Calculations on a complex of vanadium on the Si site and H at an interstitial site in 4H-silicon carbide (4H polytype, charge -2, spin 1, on the quasi-cubic site of Si, about Cs symmetry, nucleus: V with 1 H at 1.70 Å and 4 C at 2.05 to 2.10 Å, part of the defect and with the most spin) with DD-PBE0 on HSE06 geometries (remark: not checked against measurements) yield a ⁵¹V quadrupolar coupling constant of 7.64 MHz.